* a-In–Ga–Zn–O with cation ratio In:Ga:Zn = 1:1:2, interstitial H (charge 0; as H on metal; nearest metals Zn at 1.8 Å, Zn at 1.8 Å, Ga at 2.5 Å, Zn at 2.9 Å and Zn at 3.0 Å): LAK on r2SCAN geometries (remark: not checked against measurements; a learned potential made the glass; the structure isn't a minimum in HSE06; this form is never the stable one in HSE06) RMS field spread σB of the whole In, Ga and H EPR hyperfine pattern about its center of gravity 13.8 mT, root-mean-square width of the entire electron spin resonance spectrum arising from indium, gallium and hydrogen hyperfine interactions (neglecting the nucleus that broadens it most) 2.8 mT, normalized participation ratio of the spin density (~160-atom cell) 0.052
* amorphous In-Zn oxide (In:Zn = 1:2), O vacancy (charge +1; the missing O was bonded to 4 In; nearest metals In at 1.9 Å, In at 2.0 Å, In at 2.5 Å, Zn at 2.9 Å and In at 3.0 Å): LAK on r2SCAN geometries (remark: not checked against measurements; a learned potential made the glass; it may ionize in a larger cell; this form is never the stable one in HSE06) RMS field spread σB of the whole In, Ga and H EPR hyperfine pattern about its center of gravity 281.4 mT, root-mean-square width of the entire electron spin resonance spectrum arising from indium, gallium and hydrogen hyperfine interactions (neglecting the nucleus that broadens it most) 67.6 mT, normalized participation ratio of the spin density (~160-atom cell) 0.060
* glassy InGaZnO4, O vacancy (charge +1; the missing O was bonded to 1 In, 1 Ga and 1 Zn; nearest metals Ga at 1.7 Å, Zn at 2.1 Å, In at 2.4 Å, Zn at 3.0 Å and Ga at 3.5 Å): DFT-r2SCAN (remark: not checked against measurements; a learned potential made the glass; this form is never the stable one in HSE06) RMS field spread σB of the whole In, Ga and H EPR hyperfine pattern about its center of gravity 86.6 mT, root-mean-square width of the entire electron spin resonance spectrum arising from indium, gallium and hydrogen hyperfine interactions (neglecting the nucleus that broadens it most) 21.4 mT, normalized participation ratio of the spin density (~170-atom cell) 0.036
* amorphous GaZnO_x (Ga/Zn = 1/1), O vacancy (charge +1; the missing O was bonded to 2 Ga and 1 Zn; nearest metals Ga at 1.8 Å, Zn at 2.1 Å, Ga at 2.6 Å, Zn at 3.2 Å and Ga at 3.5 Å): HSE06 on r2SCAN geometries (remark: not checked against measurements; a learned potential made the glass; this form is never the stable one in HSE06) RMS field spread σB of the whole In, Ga and H EPR hyperfine pattern about its center of gravity 92.9 mT, root-mean-square width of the entire electron spin resonance spectrum arising from indium, gallium and hydrogen hyperfine interactions (neglecting the nucleus that broadens it most) 3.7 mT, normalized participation ratio of the spin density (~160-atom cell) 0.028
* amorphous GaZnO_x (Ga/Zn = 2/1), O vacancy (charge +1; the missing O was bonded to 3 Ga; nearest metals Ga at 1.9 Å, Ga at 2.1 Å, Ga at 2.4 Å, Ga at 2.8 Å and Zn at 3.1 Å): LAK on r2SCAN geometries (remark: not checked against measurements; a learned potential made the glass; this form is never the stable one in HSE06) RMS field spread σB of the whole In, Ga and H EPR hyperfine pattern about its center of gravity 73.5 mT, root-mean-square width of the entire electron spin resonance spectrum arising from indium, gallium and hydrogen hyperfine interactions (neglecting the nucleus that broadens it most) 5.1 mT, normalized participation ratio of the spin density (~170-atom cell) 0.041
* a-In–Ga–Zn–O with cation ratio In:Ga:Zn = 1:2:1, O vacancy (charge +1; the missing O was bonded to 1 In, 1 Ga and 1 Zn; nearest metals In at 1.9 Å, Zn at 2.0 Å, Ga at 2.7 Å, Zn at 3.4 Å and Ga at 3.5 Å): LAK on r2SCAN geometries (remark: not checked against measurements; a learned potential made the glass; it may ionize in a larger cell; this form is never the stable one in HSE06) RMS field spread σB of the whole In, Ga and H EPR hyperfine pattern about its center of gravity 376.6 mT, root-mean-square width of the entire electron spin resonance spectrum arising from indium, gallium and hydrogen hyperfine interactions (neglecting the nucleus that broadens it most) 13.2 mT, normalized participation ratio of the spin density (~170-atom cell) 0.044
* amorphous In-Ga-Zn oxide (In:Ga:Zn = 4:1:1), O vacancy (charge +1; the missing O was bonded to 4 In; nearest metals In at 2.2 Å, In at 2.2 Å, In at 2.3 Å, In at 2.7 Å and In at 3.8 Å): LAK on r2SCAN geometries (remark: not checked against measurements; a learned potential made the glass; it may ionize in a larger cell; this form is never the stable one in HSE06) RMS field spread σB of the whole In, Ga and H EPR hyperfine pattern about its center of gravity 180.5 mT, root-mean-square width of the entire electron spin resonance spectrum arising from indium, gallium and hydrogen hyperfine interactions (neglecting the nucleus that broadens it most) 81.9 mT, normalized participation ratio of the spin density (~170-atom cell) 0.100
* amorphous GaZnO_x (Ga/Zn = 5/1), interstitial H (charge 0; with a neutral H atom or a hole on O): HSE06 on r2SCAN geometries (remark: not checked against measurements; a learned potential made the glass; such forms are almost never the stable ones) SD of the complete ESR hyperfine pattern from In, Ga and H (5-site average) 21.2 mT, SD of the complete ESR hyperfine pattern from In, Ga and H (minimum of 5 sites) 20.3 mT, rms width of the whole ESR spectrum from In, Ga and H hyperfine splittings (largest of 5 sites) 21.9 mT, SD (1σ) of the rms width of the whole EPR hyperfine pattern (In, Ga and H nuclei, 5 sites) 0.6 mT